Compound & Space group & Theory & Result \\
\hline
orthorhombic La2Pt3Sn5 & #36 & r²SCAN & average Bader volume per La atom 21.8 Å³; average Bader volume per Pt atom 25.5 Å³; average Bader volume per Sn atom 22.1 Å³ \\
rhombohedral ordered HfGa0.5Al1.5 & #166 & r²SCAN & average Bader volume per Hf atom 17.4 Å³; average Bader volume per Ga atom 22.4 Å³; average Bader volume per Al atom 14.7 Å³ \\
rhombohedral La3O14Sb3Zn2 & #166 & r²SCAN & average Bader volume per La atom 17.8 Å³; average Bader volume per Zn atom 10.1 Å³; average Bader volume per Sb atom 9.0 Å³; average Bader volume per O atom 13.4 Å³ \\
cubic Bi3Pt & #204 & r²SCAN+rVV10 & average Bader volume per Pt atom 24.8 Å³; average Bader volume per Bi atom 31.3 Å³ \\